Computed values

optPBE-vdW run on orthorhombic gallium arsenate (110) surface (C2221), d_slab = 15.0 Å finished: E_vac − E_VBM = 8.75 eV
PET-OMat-S (machine-learned potential) run on trigonal CrN2Ti (P-3m1), tin at the chromium position (site 1 of 2), 1 of 12 replaced (remark: not the ground state) finished: substitutional energy = 3.45 eV
r2SCAN run on AuCsTe, thin film exposing the (001) face, ~14 Å thick, outermost Cs replaced by Na finished: E_vac − E_VBM = 4.63 eV
DD-RSH-CAM run on rhombohedral indium sulfide (R-3c), palladium at the indium position, 6.25% Pd doping (remark: doubtful: the k-mesh, or the interpolation on it, may be too coarse) finished: largest atomic spin magnetic moment = 0.045 μB
PBEsol run on trigonal C2SiTi (11-20) surface (P3m1), d_slab = 8.1 Å finished: E_vac − E_VBM = 4.38 eV
r2SCAN+SOC run on AuIn4Sb (R-3m), (11-20) surface, 9.2 Å film (remark: doubtful) finished: density of states within about 0.2 eV of the Fermi energy = 0.339 states/eV per atom
PET-OMat-S (machine-learned potential) run on MgLa3AlS7 (P63) finished: formation energy from the elements = -1.88 eV/atom
r2SCAN+D3(BJ) run on orthorhombic AlGeO5Y (Pbam), zinc at the aluminum position, 1 of 4 replaced finished: substitutional energy = 6.48 eV